amorphous indium-zinc oxide (2:1 In:Zn), Zn atom (bonded to 4 O; 3.04 Å from the defect) at an O vacancy holding one H (charge +1; as H on metal; the missing O was bonded to 2 In and 2 Zn; nearest metals In at 2.1 Å, Zn at 2.2 Å, Zn at 2.6 Å, In at 2.6 Å and Zn at 3.3 Å); DFT-r2SCAN (remark: such values missed their lab check; a learned potential made the glass; the sign means little, as η is near 1); QCC C_Q for Zn-67 22.6 MHz; EFG asymmetry parameter η 0.96
amorphous InGaZnO4 with a low mass density of 5.24 g cm⁻³, Zn atom (with a share of the trapped electrons; neighbours O at 1.98, 1.99 and 2.02 Å; nearest metal In at 2.66 Å; 4.3 Å from the defect) at interstitial H (charge -1; as a hydroxyl; nearest metals Ga at 2.5 Å, In at 2.6 Å, In at 2.9 Å, Ga at 2.9 Å and In at 3.0 Å); LAK on r²SCAN geometries (remark: such values missed their lab check; a learned potential made the glass; metals trap two of the electrons, and in HSE06 such forms are almost never as stable as charge +1; includes a lasting rearrangement of the glass); QCC C_Q for Zn-67 10.7 MHz; EFG asymmetry parameter η 0.74
amorphous In-Ga-Zn oxide (In:Ga:Zn = 1:1:4), Zn atom (bonded to 4 O; 2.87 Å from the defect) at an O vacancy holding two H (charge +2; as one H on metal and a hydroxyl; the missing O was bonded to 1 Ga and 2 Zn; nearest metals Ga at 1.8 Å, Zn at 1.9 Å, Zn at 2.9 Å, Ga at 3.3 Å and Zn at 3.4 Å); DFT-r2SCAN (remark: such values missed their lab check; a learned potential made the glass; the sign means little, as η is near 1); QCC C_Q for Zn-67 36.2 MHz; EFG asymmetry parameter η 0.93
amorphous mixed oxide of indium, gallium and zinc in the atomic proportions 1:1:2, Zn atom (bonded to 4 O; 3.92 Å from the defect) at interstitial H (charge -1; as a hydroxyl; nearest metals Zn at 2.3 Å, Zn at 2.4 Å, In at 2.5 Å, Zn at 2.8 Å and Zn at 3.1 Å); HSE06 on r²SCAN geometries (remark: such values missed their lab check; a learned potential made the glass; metals trap two of the electrons, and in HSE06 such forms are almost never as stable as charge +1; the sign means little, as η is near 1); QCC C_Q for Zn-67 -17.7 MHz
amorphous mixed oxide of indium, gallium and zinc in the atomic proportions 1:3:6, Zn atom (bonded to 4 O at 1.94 to 2.05 Å), defect-free, melt-quenched sample 4; LAK on r²SCAN geometries (remark: such values missed their lab check; a learned potential made the glass); QCC C_Q for Zn-67 17.4 MHz
amorphous indium-zinc oxide (1:1 In:Zn), Zn atom (bonded to 4 O; 3.22 Å from the defect) at an O vacancy holding two H (charge 0; as two H on metals; the missing O was bonded to 3 In and 1 Zn; nearest metals Zn at 1.9 Å, In at 2.1 Å, In at 2.2 Å, In at 2.7 Å and Zn at 3.2 Å); LAK on r²SCAN geometries (remark: such values missed their lab check; a learned potential made the glass); QCC C_Q for Zn-67 27.7 MHz
amorphous In-Ga-Zn oxide (In:Ga:Zn = 2:1:1), Zn atom (bonded to 4 O; 2.60 Å from the defect) at an O vacancy holding one H (charge +1; as H on metal; the missing O was bonded to 3 In and 1 Zn; nearest metals In at 1.9 Å, In at 2.5 Å, Zn at 2.6 Å, In at 2.7 Å and In at 3.3 Å); DFT-r2SCAN (remark: such values missed their lab check; a learned potential made the glass; includes a lasting rearrangement of the glass); QCC C_Q for Zn-67 -28.6 MHz; EFG asymmetry parameter η 0.74
amorphous indium-zinc oxide (1:5 In:Zn), Zn atom (bonded to 4 O at 1.89 to 2.04 Å), defect-free, melt-quenched sample 2; r²SCAN with semicore states (remark: such values missed their lab check; a learned potential made the glass); QCC C_Q for Zn-67 -20.8 MHz
amorphous In-Zn oxide (In:Zn = 1:2), Zn atom (bonded to 4 O at 1.91 to 2.28 Å), defect-free, quenched sample 1; LAK on r²SCAN geometries (remark: such values missed their lab check; a learned potential made the glass); QCC C_Q for Zn-67 52.7 MHz
amorphous In-Zn oxide (In:Zn = 1:3), Zn atom (bonded to 4 O; 2.88 Å from the defect) at interstitial H (charge -1; as H on metal; nearest metals Zn at 1.7 Å, Zn at 1.7 Å, Zn at 2.9 Å, In at 2.9 Å and Zn at 3.1 Å); LAK on r²SCAN geometries (remark: such values missed their lab check; a learned potential made the glass; usually not the lowest form at this charge); QCC C_Q for Zn-67 -20.1 MHz
amorphous mixed oxide of indium, gallium and zinc in the atomic proportions 4:2:3, Zn atom (bonded to 4 O; 3.12 Å from the defect) at an O vacancy (charge 0; the missing O was bonded to 1 In, 1 Ga and 1 Zn; nearest metals Ga at 1.6 Å, Zn at 1.7 Å, In at 2.3 Å, In at 3.0 Å and Zn at 3.1 Å); LAK on r²SCAN geometries (remark: such values missed their lab check; a learned potential made the glass; the sign means little, as η is near 1); QCC C_Q for Zn-67 25.6 MHz
amorphous mixed oxide of indium, gallium and zinc in the atomic proportions 1:3:2, Zn atom (bonded to 4 O; 2.82 Å from the defect) at interstitial H (charge -1; as H on metal; nearest metals In at 1.8 Å, Ga at 2.7 Å, Ga at 2.7 Å, Zn at 2.8 Å and Zn at 2.9 Å); LAK on r²SCAN geometries (remark: such values missed their lab check; a learned potential made the glass; usually not the lowest form at this charge); QCC C_Q for Zn-67 21.5 MHz
amorphous mixed oxide of indium, gallium and zinc in the atomic proportions 2:1:3, Zn atom (bonded to 4 O; 3.25 Å from the defect) at an O vacancy holding one H (charge -1; as H on metal; the missing O was bonded to 2 In, 1 Ga and 1 Zn; nearest metals In at 2.1 Å, Zn at 2.1 Å, Ga at 2.1 Å, In at 2.2 Å and Zn at 3.3 Å); LAK on r²SCAN geometries (remark: such values missed their lab check; a learned potential made the glass; metals trap two of the electrons, and in HSE06 such forms are almost never as stable as charge +1; includes a lasting rearrangement of the glass; the sign means little, as η is near 1); QCC C_Q for Zn-67 19.6 MHz
amorphous gallium-zinc oxide (1:5 Ga:Zn), Zn atom (bonded to 4 O at 1.83 to 2.03 Å), defect-free, melt-quenched sample 2; r²SCAN with semicore states (remark: such values missed their lab check; a learned potential made the glass; the sign means little, as η is near 1); QCC C_Q for Zn-67 -25.8 MHz
amorphous mixed oxide of indium, gallium and zinc in the atomic proportions 5:1:6, Zn atom (bonded to 4 O at 1.97 to 2.05 Å) (the higher in coupling of 2 such), defect-free, melt-quenched sample 1; r²SCAN with semicore states (remark: such values missed their lab check; a learned potential made the glass); QCC C_Q for Zn-67 13.2 MHz
amorphous mixed oxide of indium, gallium and zinc in the atomic proportions 4:1:1, Zn atom (bonded to 5 O at 1.97 to 2.28 Å), defect-free, melt-quenched sample 3; LAK on r²SCAN geometries (remark: such values missed their lab check; a learned potential made the glass); QCC C_Q for Zn-67 32.9 MHz
amorphous mixed oxide of indium, gallium and zinc in the atomic proportions 2:2:1, Zn atom (bonded to 4 O at 1.88 to 2.10 Å), defect-free, melt-quenched sample 3; r²SCAN with semicore states (remark: such values missed their lab check; a learned potential made the glass); QCC C_Q for Zn-67 -21.4 MHz
amorphous mixed oxide of indium, gallium and zinc in the atomic proportions 2:1:2, Zn atom (bonded to 4 O at 1.92 to 2.06 Å), defect-free, melt-quenched sample 4; LAK on r²SCAN geometries (remark: such values missed their lab check; a learned potential made the glass; the sign means little, as η is near 1); QCC C_Q for Zn-67 12.2 MHz
amorphous mixed oxide of indium, gallium and zinc in the atomic proportions 5:1:3, Zn atom (bonded to 4 O; to 5 O without the defect; 2.73 Å from the defect) at interstitial H (charge -1; as H on metal; nearest metals In at 1.8 Å, In at 2.3 Å, In at 2.4 Å, Zn at 2.7 Å and In at 3.4 Å); DFT-r2SCAN (remark: such values missed their lab check; a learned potential made the glass; usually not the lowest form at this charge; includes a lasting rearrangement of the glass); QCC C_Q for Zn-67 27.3 MHz; EFG asymmetry parameter η 0.14
amorphous mixed oxide of indium, gallium and zinc in the atomic proportions 1:2:1, Zn atom (bonded to 4 O; 2.70 Å from the defect) at interstitial H (charge +1; as a hydroxyl; nearest metals Zn at 2.4 Å, Zn at 2.5 Å, Zn at 2.7 Å, Ga at 3.1 Å and Ga at 3.1 Å); HSE06 on r²SCAN geometries (remark: such values missed their lab check; a learned potential made the glass); QCC C_Q for Zn-67 -13.8 MHz